{"formula": "K2TaNbO6", "sg": "P4/mmm", "xc": "GGA-PBEsol", "unit cell dimension a [Å]": 3.988, "c [Å]": 7.976}
{"formula": "Ta3Sb", "sg": "Pm-3n", "case": "Si substituting for Sb, 1 in 8", "xc": "GGA-PBE", "unit cell dimension a [Å]": 5.280, "average nearest-neighbor distance at the 12-coordinate dopant site [Å]": 2.885, "ΔV_atom/V_atom [%]": -1.119}
{"formula": "Mo4S3Se2Te3", "sg": "Cm", "xc": "rev-vdW-DF2", "unit cell dimension a [Å]": 26.96, "b lattice parameter [Å]": 3.337, "c [Å]": 5.764}
{"formula": "Li4Pt3Pd3B2", "sg": "P2_1", "xc": "GGA-PBEsol", "unit cell dimension a [Å]": 6.655, "b lattice parameter [Å]": 6.892, "c [Å]": 6.679}